Formula, Symmetry, System, Functional, Result
SnPdMg, F-43m, -, DFT-r2SCAN, unscreened free-electron (Drude) plasma energy 7.57 eV; energy of the lowest plasmon mode 2.72 eV; spectral width of the transmission window above the plasmon 0.00 eV; localised surface plasmon Q factor (−ε_1/ε_2) for 633 nm light 4.4; solar absorptance of an opaque sample 20 %; visible transmittance T_vis at a film thickness of 10 nm 68 %
Sn2Pd8P, C2/m, -, DFT-r2SCAN, electric field gradient (EFG) V_zz at tin nuclei -8.59 ×10²¹ V/m²; (V_xx − V_yy)/V_zz at the Sn site 0.27; electric field gradient (EFG) V_zz at phosphorus nuclei 5.31 ×10²¹ V/m²; (V_xx − V_yy)/V_zz at the P site 0.33
Sc2TaB6, P6/mmm, -, DFT-r2SCAN, electric field gradient (EFG) V_zz at scandium nuclei 1.04 ×10²¹ V/m²; (V_xx − V_yy)/V_zz at the Sc site 0.00; magnitude of the Sc quadrupole coupling constant 5.53 MHz; highest Sc NQR frequency 1.18 MHz; electric field gradient (EFG) V_zz at tantalum nuclei 15.7 ×10²¹ V/m²; (V_xx − V_yy)/V_zz at the Ta site 0.00
Mn2Ni9Ga, P4/mmm, -, DFT-r2SCAN, plasma frequency 4.92 eV; RMS Fermi velocity 4.49 ×10⁵ m/s; resistivity–mean free path product (ρλ) 10.6 ×10⁻¹⁶ Ω m²; lowest plasma frequency ω_p 4.78 eV; maximum plasma energy ħω_p 4.99 eV; ρλ product along the best axis 9.91 ×10⁻¹⁶ Ω m²
LiBa2OsO6, Fm-3m, -, DFT-r2SCAN, on-site magnetic moment m_Os 0.44 Bohr magnetons; on-site magnetic moment m_O 0.03 Bohr magnetons
CuAg6F8, C2/m, -, r2SCAN+U, on-site magnetic moment m_Cu 0.78 Bohr magnetons
Ce2LaO4I, P4/mmm, -, r2SCAN+U, energy above hull (E_hull) 27 meV atom⁻¹; ρ 6.11 g/cc
BaPbSn, P3m1, 119Sn Mössbauer spectrum, DFT-r2SCAN, Sn Mössbauer shift δ (w.r.t. CaSnO3 or SnO2) 2.25 mm/s; electric quadrupole splitting at the tin nucleus 0.64 mm/s; electric field gradient (EFG) V_zz at tin nuclei -7.66 ×10²¹ V/m²; (V_xx − V_yy)/V_zz at the Sn site 0.00
Tl3K2CsI6, C2/m, -, r2SCAN+rVV10, energy above hull (E_hull) 31 meV atom⁻¹; cohesive energy per atom 2.73 eV atom⁻¹; ρ 4.89 g/cc; DFT+SOC formation energy -1.145 eV atom⁻¹
La2Mg3Ni2Al, Cm, -, DFT-r2SCAN, minimum lanthanum–nickel bond distance d_min 2.55 Å; minimum nickel–aluminum bond distance d_min 2.56 Å; minimum magnesium–nickel bond distance d_min 2.61 Å
C5H8N4O, P21/c, -, r2SCAN+rVV10, electric field gradient (EFG) V_zz at oxygen nuclei -11.9 ×10²¹ V/m²; (V_xx − V_yy)/V_zz at the O site 0.94; magnitude of the O quadrupole coupling constant 7.39 MHz; highest O NQR frequency 1.97 MHz
UInCaCl6, P-31c, -, r2SCAN+U, Cl 3p orbital occupancy per atom 5.5; occupied Cl 3p band centre relative to the VBM -4.11 eV
PuTh2Se3, P-3m1, -, r2SCAN+rVV10, electric field gradient (EFG) V_zz at thorium nuclei -0.74 ×10²¹ V/m²; (V_xx − V_yy)/V_zz at the Th site 0.84; magnitude of the Th quadrupole coupling constant 55.8 MHz; highest Th NQR frequency 15.2 MHz
NpCaSr2N4, Fmm2, -, r2SCAN shifted to the HSE06 gap, calculated blueshift of the absorption onset from the bandgap 0.35 eV; lowest photon energy with direct absorption coefficient α_dir ≥ 10 μm⁻¹ 2.94 eV; direct absorption coefficient at 589 nm 0.00 per μm; maximum theoretical PV efficiency for a 0.5-micrometer-thick absorber (direct absorption only) 7.0 %
TaWO4, Cmmm, -, r2SCAN+U, absolute local spin moment on W including SOC 1.43 Bohr magnetons
Rh9Nb2Ti, P4/mmm, -, DFT-r2SCAN, plasma frequency 5.42 eV; RMS Fermi velocity 5.50 ×10⁵ m/s; resistivity–mean free path product (ρλ) 9.67 ×10⁻¹⁶ Ω m²; lowest plasma frequency ω_p 5.05 eV; maximum plasma energy ħω_p 5.60 eV; ρλ product along the best axis 8.95 ×10⁻¹⁶ Ω m²
UAg3I2F6, C2/m, -, DFT-HSE06, calculated lowest direct bandgap 2.89 eV
AgIrNa2H6, P-3m1, -, DFT-r2SCAN, Ir 5d orbital occupancy per atom 8.2; occupied Ir 5d band centre relative to the VBM -1.98 eV; Ag 4d orbital occupancy per atom 9.9; occupied Ag 4d band centre relative to the VBM -2.65 eV; H 1s orbital occupancy per atom 1.3; occupied H 1s band centre relative to the VBM -3.28 eV
InTiHfC, P-6m2, -, DFT-r2SCAN, imaginary dielectric function ε_2 (interband only) at 0.5 eV 22; imaginary dielectric function ε_2 (interband only) at 0.75 eV 25; imaginary dielectric function ε_2 (interband only) at 1 eV 29; imaginary dielectric function ε_2 (interband only) at 1.25 eV 19; imaginary dielectric function ε_2 (interband only) at 1.5 eV 22; imaginary dielectric function ε_2 (interband only) at 2 eV 19
CaSb2, P21/m, -, r2SCAN+rVV10, average volume per atom 28.7 Å3/atom
C18H16BrNO2, P-1, -, r2SCAN with spin–orbit coupling, VB spin splitting 0.00 meV; α (VB spin splitting) 0.00 eV Å; CB spin splitting 0.00 meV; conduction-band spin-splitting coefficient α 0.00 eV Å
SrLaCu2Sb2, P-3m1, -, r2SCAN+rVV10, average Bader volume per Sr atom 20.1 Å^3; average Bader volume per La atom 23.1 Å^3; average Bader volume per Cu atom 19.1 Å^3; average Bader volume per Sb atom 34.6 Å^3
PtRh3La2, R-3m, -, DFT-r2SCAN, average interband dielectric loss factor ε″ over the 800–2500 nm band 45
beta-MgMoO4, C2/m, -, DFT-r2SCAN, average Bader volume per Mg atom 4.7 Å^3; average Bader volume per Mo atom 10.8 Å^3; average Bader volume per O atom 16.1 Å^3